Calculated properties

orthorhombic caesium molybdate by HSE → calculated band gap 6.2 eV
CaHgO2 [R-3m] by HSE → calculated band gap 3.8 eV
GaSnSbO6 [P312] by HSE → calculated band gap 3.1 eV
monazite-type LaAsO4 [P21/c] by HSE → calculated band gap 6.3 eV
Rb2LiGaF6 (rubidium lithium gallium fluoride) [Fm-3m, #225] by HSE → calculated band gap 8.8 eV
LaMgPb [P-62m] by r²SCAN → calculated band gap 0.0 eV
BSeBr [P21/c] by r2SCAN+rVV10 → calculated band gap 2.0 eV
ordered Ta0.5Nb0.5Cl4 [C2, #5] by r2SCAN+rVV10 → calculated band gap 1.3 eV